r²SCAN+rVV10 predicts that YZr2Te3 in P63/mmc has a magnetization M of 0.00 Bohr magnetons per atom.
r²SCAN+U predicts that orthorhombic TiIrF5 in #65 has a magnetization M of 0.00 Bohr magnetons per atom.
r2SCAN gives cubic Mn3P in #221 a magnetization M of 0.56 Bohr magnetons per atom.
r2SCAN predicts that tetragonal LaGa2Al2 in #139 has a magnetization M of 0.00 Bohr magnetons per atom.